Simulation summary

r2SCAN+rVV10 predicts that rhombohedral SrBi2SnS6 in R3 (T/K = 300) has a frequency ω at which the normalized cumulative κL reaches 50% of 30 cm-1 and a frequency ω at which the normalized cumulative κL reaches 90% of 101 cm-1. r2SCAN predicts that orthorhombic Ca2CuCoN2 in Pmmm (T/K = 600) has a frequency ω at which the normalized cumulative κL reaches 50% of 130 cm-1 and a frequency ω at which the normalized cumulative κL reaches 90% of 299 cm-1. r2SCAN+U predicts that monoclinic Ca2MnTa2O8 in C2/c (T/K = 300) has a frequency ω at which the normalized cumulative κL reaches 50% of 55 cm-1 and a frequency ω at which the normalized cumulative κL reaches 90% of 386 cm-1. r2SCAN predicts that monoclinic Ca4CeN4 in C2/m (T/K = 600) has a frequency ω at which the normalized cumulative κL reaches 50% of 64 cm-1 and a frequency ω at which the normalized cumulative κL reaches 90% of 219 cm-1. r2SCAN+rVV10 gives tetragonal AgZnTe2 in I-42d (T/K = 300) a frequency ω at which the normalized cumulative κL reaches 50% of 23 cm-1 and a frequency ω at which the normalized cumulative κL reaches 90% of 74 cm-1. r2SCAN predicts that Sr2YBiO6 in P21/c (at 600 K) has a frequency ω at which the normalized cumulative κL reaches 50% of 52 cm-1 and a frequency ω at which the normalized cumulative κL reaches 90% of 143 cm-1. r2SCAN+rVV10 predicts that orthorhombic BaSr2As4 in Fdd2 (T/K = 600) has a frequency ω at which the normalized cumulative κL reaches 50% of 32 cm-1 and a frequency ω at which the normalized cumulative κL reaches 90% of 76 cm-1. r2SCAN predicts that tetragonal BeZnSi2P4 in I-4 (T/K = 300) has a frequency ω at which the normalized cumulative κL reaches 50% of 64 cm-1 and a frequency ω at which the normalized cumulative κL reaches 90% of 167 cm-1. r2SCAN gives Ba2SrB6O12 in R-3c (at 300 K) a frequency ω at which the normalized cumulative κL reaches 50% of 46 cm-1 and a frequency ω at which the normalized cumulative κL reaches 90% of 91 cm-1. r2SCAN predicts that orthorhombic Ca3VN3 in Cmcm (T/K = 600) has a frequency ω at which the normalized cumulative κL reaches 50% of 76 cm-1 and a frequency ω at which the normalized cumulative κL reaches 90% of 244 cm-1. r2SCAN predicts that Cu3NbSe3S in R3m (at 300 K) has a frequency ω at which the normalized cumulative κL reaches 50% of 42 cm-1 and a frequency ω at which the normalized cumulative κL reaches 90% of 68 cm-1. r2SCAN+U predicts that tetragonal FeScTeO6 in P42nm (T/K = 600) has a frequency ω at which the normalized cumulative κL reaches 50% of 85 cm-1 and a frequency ω at which the normalized cumulative κL reaches 90% of 200 cm-1.